First-principles data

Within r2SCAN meta-GGA, rhombohedral Sr₆YAl(BO₃)₆ in R3̄ is found to have a total magnetic moment per atom of 0.00 Bohr magnetons per atom.

Within r2SCAN meta-GGA, Ca4Ni2RuC5 in C2/m is found to have a crystallographic density D_x of 3.78 g/cm^3, a decomposition energy (negative if stable) of 40 meV/atom, an E_coh of 5.37 eV atom⁻¹ and a DOS at E_F of 0.39 per eV per atom.

rhombohedral ScInTe₃ in R3m was studied in DD-r2SCANH with spin-orbit coupling, where its calculated E_g equals 1.08 eV.

BiAlTeO6 in P-31c was studied in r2SCAN meta-GGA, where its ε_∞ (r2SCAN) equals 4.43.

the cubic Cs₂AgNdBr₆(221) surface in Fm3̄m was studied in r2SCAN+rVV10, where its E_surf equals 0.29 J m⁻².

Within r2SCAN+rVV10, the cubic RbBi₂(210) surface in Fd3̄m is found to have an E_vac − E_F of 3.09 eV.

Within r2SCAN meta-GGA, the (110) surface of zinc-blende ZnS in F-43m is found to have an E_surf of 0.55 J m⁻².

Within HSE06 hybrid DFT, orthorhombic Tl₂HgSe₂ in Pbam is found to have a calculated E_g of 0.92 eV.

tetragonal CaPd₂Au₄ in I4/mmm was studied in DFT (PBEsol), where its V/N equals 18.0 Å³/atom.

Within HSE06 hybrid DFT, monoclinic Ba₂LaTaO₆ in C2/m is found to have a V/N of 16.1 Å³/atom.

Within r2SCAN+rVV10, Ta2Mo2O11 in R-3m is found to have a total magnetic moment per atom of 0.00 Bohr magnetons per atom.

Within r2SCAN+U, calcite-type VBO₃ is found to have a G of 96 GPa and an elastic modulus of 250 GPa.

sulvanite (Cu₃VS₄) was studied in r2SCAN meta-GGA, where its G equals 28 GPa and its elastic modulus equals 70 GPa.

Within r2SCAN meta-GGA, hexagonal V₂GaC in P6₃/mmc is found to have an electron-phonon resistivity at 300 K of 21.8 μΩ·cm.

monoclinic SrCaLaBiO₆ in P2₁ was studied in r2SCANh, where its formation energy from the elements equals -2.64 eV atom⁻¹.

Within r2SCAN+U, cubic Cu₆CrO₈Br in Fm3̄m (remark: the magnetic order is undecided) is found to have a total magnetic moment per atom of 0.19 Bohr magnetons per atom.

The (2-10) surface of In5PbSb3Te in P1 was studied in r2SCAN+rVV10, where its E_surf equals 0.49 J m⁻².

Within r2SCAN meta-GGA, monoclinic Nd₅Co₂O₁₂ in C2/m is found to have a luminous transmittance in daylight (10 nm film) of 74 %, a −ε_1/ε_2 at 633 nm of 0.00, an optical reflectance for 633 nm light of 19 %, a ΔR between polarizations at 633 nm of 6 points, an average interband ε_2 from 800 to 2500 nm of 2.3 and an average C_abs/V of a small sphere in water (λ = 700–1350 nm) of 3.8 μm² per μm³.

Zr3Zn3C in Fd-3m was studied in r2SCAN meta-GGA, where its bulk elastic modulus equals 134 GPa.

Within an optimally tuned hybrid (PBE-based), triclinic Ba₂V₂O₇ in P1̄ is found to have a tuned fraction of short-range exact exchange of 23.0 % and a WF spread Ω for the orbital used to tune the hybrid of 1.07 Å².

cubic LiTl(CN)₄ in P4̄3m was studied in HSE06 hybrid DFT, where its formation energy from the elements equals 0.36 eV atom⁻¹.

Within Eliashberg theory (on r2SCAN's linear response, with PBEsol's spin-orbit correction), rhombohedral TiTaC₂ in R3̄m is found to have a r2SCAN electronic specific heat coefficient γ, including any spin-orbit correction of 4.12 mJ/(mol K²), a superconducting transition temperature from anisotropic Eliashberg theory in r2SCAN, including any correction for spin-orbit coupling of 3.5 K, a λ of 0.53, a r2SCAN superconducting transition temperature from isotropic Eliashberg theory including any spin-orbit correction of 3.2 K, a spread of the SC gap Δ(k) over the FS (r2SCAN, incl. any SOC correction) of 39 % and a clean-limit λ_L (r2SCAN, SOC-corrected where applicable) of 39 nm.

Within r2SCAN meta-GGA, KAg3In2 in Cmcm is found to have a G of 18 GPa and an elastic modulus of 46 GPa.

Within r2SCAN+rVV10, the monoclinic InNb₃O₉(001) surface in P2₁ is found to have an E_surf of 1.27 J m⁻².